According to HSE06 ΔSCF on r²SCAN+rVV10 geometries, a surface O atom (bonded to 3 Hf, and to Ti of the adsorbate; 1.1 Å below the adsorbate-free surface's top heavy atom) beside the adsorbed product of the step O-H* + O-Ti(OiPr)3* → (O)2Ti(OiPr)2* + iPrOH (earlier: Ti(OiPr)4 binds at O-H and loses OiPr as iPrOH) on hydroxylated m-HfO2(-111) slab with 2.3 singly coordinated and 2.3 bridge-bonded OH groups per nm² of surface (adsorbate coverage of 0.76 per nm²) (remark: its lab check passed, but had no case like this; the product may have lower forms) has a core-level O 1s binding energy (from the vacuum level of the adsorbate-free surface, calibrated to one measured line) of 535.22 eV and a core-level O 1s binding-energy shift (relative to the substrate's own line) of 0.03 eV.

According to HSE06 ΔSCF on r²SCAN+rVV10 geometries, a surface O atom (bonded to Si, and to Al of the adsorbate; 0.3 Å below the adsorbate-free surface's top heavy atom) beside the adsorbed product of the step O-AlEt2* + O3 → O-AlEt(OOOEt)* (earlier: AlEt3 monomer binds at O-H and loses Et as C2H6) on (101) surface of α-cristobalite SiO2 with a single-silanol density of 4.9 nm⁻² (adsorbate coverage of 0.61 per nm²) (remark: its lab check passed, but had no case like this; the product may have lower forms) has a core-level O 1s binding energy (from the vacuum level of the adsorbate-free surface, calibrated to one measured line) of 536.67 eV and a core-level O 1s binding-energy shift (relative to the substrate's own line) of -1.28 eV.

At the r²SCAN ΔSCF on r²SCAN+rVV10 geometries level, a surface O atom (bonded to 2 Al; accepting an H bond from N; 2.4 Å below the adsorbate-free surface's top heavy atom) beside reacted Mo(NtBu)2(NMe2)2 (turned into C12H31MoN4 (with H from the slab, on O)) on amorphous Al2O3 with 7.2 OH per nm² (coverage 0.45 per nm²) (remark: its lab check passed, but had no case like this; one small patch, and a learned potential made the glass; the surface is metastable, as it has a lower form; other products may be lower) shows a core-level O 1s binding energy (from the vacuum level of the adsorbate-free surface, calibrated to one measured line) of 535.35 eV, a core-level O 1s binding-energy shift (relative to the substrate's own line) of -0.68 eV, an initial-state part of the O 1s shift (relative to the substrate's own line) of -0.46 eV and a final-state (screening) part of the O 1s shift (relative to the substrate's own line) of -0.22 eV.